First-principles data

amorphous In-Ga-Zn oxide (In:Ga:Zn = 3:1:2), Zn atom (bonded to 4 O; 3.29 Å from the defect) at interstitial H (charge -1; as a hydroxyl; nearest metals Zn at 2.2 Å, In at 2.4 Å, In at 2.6 Å, In at 2.7 Å and Ga at 3.0 Å) / r2SCAN (remark: not checked against measurements; a learned potential made the glass; metals trap two of the electrons, and in HSE06 such forms are almost never as stable as charge +1; without the cell's charged background, about 0.2 eV higher per unit of positive charge; with the core hole its sign may differ) / initial-state contribution to the Zn 1s binding energy shift from the average over Zn atoms in the defect-free film: 0.02 eV / initial-state Zn 1s core-level shift (CLS) from the same atom's binding energy in the pristine structure: 0.21 eV
atomic H on F/Si(111) with a single F bonded to each top Si atom, at an adsorbate coverage of 0.87 per square nanometre / HSE06-D3//r2SCAN+rVV10 (remark: not checked against measurements; an idealized termination; a bond of the surface opens) / adsorption energy (negative if bound): -0.87 eV / binding energy relative to ½ H2 (negative = more stable than ½ H2): 1.40 eV
a free-standing (100) film of 8 cation layers cut from tetragonal (P42/nmc) HfO2, indexed on a 3.6 × 3.6 × 5.2 Å cell, with 1 HCl taken up on each face per 37 Å² cell / one-shot HSE06 on r2SCAN+rVV10 orbitals and geometries (remark: not checked against measurements) / E_surf (mean of both faces, relative to the crystal and free HCl at 0 K): 0.46 J/m² / excess energy over the bulk monoclinic (P21/c) polymorph and free HCl molecules at 0 K: 288.1 meV per cation / energy of the uncleaved crystal above the bulk monoclinic phase (space group P21/c): 155.5 meV per cation
Si-N bond breaking in silicon nitride (modeled by the cluster Si(NH2)2F-NHSiH3) by an aqueous F⁻/NH4⁺ etchant, explicit solvation by 3 extra waters, 1 molar etchant in preassociated form, associative channel / ωB97M-V/C-PCM//B3LYP-D4 (remark: this method missed its lab check) / Gibbs energy change ΔG for forming the prereaction complex from the separated reactants at 25 °C: 25.0 kJ mol⁻¹ / Gibbs free energy of the first transition state (Si-F bond formation) relative to the separated reactants at 25 °C: 41.0 kJ mol⁻¹ / Gibbs free energy at 25 °C of adduct intermediate Int1 referenced to the infinitely separated reactants: 4.5 kJ mol⁻¹ / Gibbs free energy change from the isolated reactants to the second transition state (hydrogen transfer) at 25 °C: 32.9 kJ mol⁻¹ / Gibbs free energy of the second intermediate (adduct) relative to the separated reactants at 25 °C: 19.1 kJ mol⁻¹ / ΔG‡ for Si-N bond cleavage via TS3 measured from the separated reactants at 25 °C: 22.3 kJ mol⁻¹
non-crystalline Ga-Zn oxide of metal composition Ga:Zn = 5:1, O atom (bonded to 3 Ga; 3.54 Å from the defect) at an O vacancy (charge 0; the missing O was bonded to 3 Ga; nearest metals Ga at 1.4 Å, Ga at 1.5 Å, Ga at 2.1 Å, Ga at 3.2 Å and Ga at 3.3 Å) / LAK on r2SCAN geometries (remark: such values missed their lab check; a learned potential made the glass) / nuclear quadrupole coupling constant C_Q of ¹⁷O: 4.10 MHz
h-BN [P63/mmc], Pd on B's site / DD-RSH-CAM (remark: less sure for a partly filled d or f shell) / (-2/-3) thermodynamic transition level above the valence band edge: 5.94 eV / (-2/-3) thermodynamic transition level below the conduction band edge: 0.79 eV
(2×1)-reconstructed Si0.5Ge0.5(100) surface with every dimer atom capped by a single H, recoil ejection of SiH from the surface, recoil: 8.318 eV to whole SiH, direction: outward normal, Si-Ge bonds to surface: 3, depth of group's Si below highest atom: 1.47 Å, cell: 1.22 nm², temperature: 0 K, one trajectory / r2SCAN molecular dynamics / change in potential energy ΔU at t = 86.1 fs: 6.24 eV / change in potential energy ΔU at t = 107.34 fs: 6.57 eV / change in potential energy ΔU at t = 138.43 fs: 6.82 eV
SiO2(101) (α-cristobalite, single SiOH: 4.9 nm⁻²), Si atom (bonded to 2 F, and to O of the surface) of intact adsorbed SiF2, surface concentration Γ = 0.61 nm⁻² / r2SCAN on r2SCAN+rVV10 geometries (remark: at best metastable, as a reacted form is lower) / Bader charge on Si in the ground state: 1.73 e / atoms-in-molecules (AIM) charge on Si with the core vacancy present and its charge counted: 2.17 e / number of electrons gained by the adsorbate on core-hole formation from Bader analysis, which overestimates the charge transfer: 0.24
Al2O3/InP(001) stack (In-terminated substrate), mean line of the regular O atoms inside the amorphous Al2O3 in a stack / PBEsol ΔSCF on HSE06 geometries (remark: one small model of the interface) / O 1s binding energy relative to the InP VBM, calibrated to one measured peak: 530.43 eV
single Mo atom on freestanding 1T-HfS2 monolayer with two S vacancies at nearest sites on opposite faces / HSE06+rVV10 on r2SCAN+rVV10 geometries (remark: the same calculation in r2SCAN+rVV10 missed its lab check; may not be converged) / E_ads at the most favorable site, referenced to the isolated atom, positive for binding: 4.17 eV / transition-state energy relative to the isolated atom, for passage through the sheet: -2.48 eV / energy at the most stable site relative to an adatom on the pristine sheet: -1.11 eV / energy at the through-sheet saddle point with respect to an adatom on the defect-free sheet: 0.58 eV
pair of neutral As and W atoms in vacuum, lowest-lying state found, measured from the free-atom dissociation limit / scalar-relativistic LDA (remark: not checked against measurements; lacks spin-orbit coupling, which matters here) / interaction potential at an internuclear distance of 1 Å: 182.3 eV / interaction potential at an internuclear distance of 1.1 Å: 114.6 eV / interaction potential at an internuclear distance of 1.2 Å: 72.64 eV / interaction potential at an internuclear distance of 1.3 Å: 45.57 eV / interaction potential at an internuclear distance of 1.4 Å: 27.69 eV / interaction potential at an internuclear distance of 1.5 Å: 15.63 eV
gaseous W(CO)(N2)⁺, sextet, cation of: carbonyl(dinitrogen)tungsten / ωB97X-D3(BJ) / E_ZPE: 0.413 eV / lowest harmonic wavenumber ν̃_min: 49 1/cm / ω_max (harmonic): 2468 1/cm
SiH3Cl_ads → SiH2Cl_ads + H_ads on silicon-terminated NiSi2(111) / harmonic transition-state theory on optB88-vdW//rev-vdW-DF2 (remark: the same calculation in rev-vdW-DF2 missed its lab check on barriers) / log10 of the rate constant of the forward reaction in s⁻¹ at 200 °C: 6.3 / log10 of the rate constant of the forward reaction in s⁻¹ at 300 °C: 7.2 / log10 of the rate constant of the forward reaction in s⁻¹ at 400 °C: 7.9 / lg(k_rev/s⁻¹) at 300 °C, site-normalised, unit coverages: 1.7 / base-10 logarithm of the reactive sticking coefficient at 300 °C: -4.9
self-trapped holes (a peroxide at charge +2) in amorphous In-Ga-Zn oxide (In:Ga:Zn = 2:3:1), on atoms within a few Å of an O site at the top of the valence band, originally bonded to Ga at 1.90 Å, Zn at 1.96 Å, In at 2.09 Å / DD-PBE0 (remark: a learned potential made the glass; not checked against measurements, and a related check on crystals missed; a single hole may be bound too weakly; one site in one model) / (+2/+1) thermodynamic transition level below the conduction band edge: 2.05 eV / (+1/0) thermodynamic transition level below the conduction band edge: 2.52 eV / (+2/+1) thermodynamic transition level above the valence band edge: 1.79 eV / (+1/0) thermodynamic transition level above the valence band edge: 1.33 eV
cyclo[CCHCHCHCH]_ad → CHCHCHCHC_ad on the (211) surface of Ir / RPBE//rev-vdW-DF2 / energy barrier for the surface reaction from the adsorbed initial state: 1.06 eV
monoclinic (P21/c) HfO2 with Lu on 18.8% of the cation sites and compensating vacancies on 4.69% of the O sites, stress-free, one quasi-random Hf26Lu6O61 cell / r2SCAN+rVV10 / average low-frequency dielectric constant at constant strain: 16.3 / smallest principal value of ε_r^S (static): 14.5 / median principal value of the static relative permittivity tensor, constant strain: 16.7 / largest principal static ε_r at constant strain: 17.7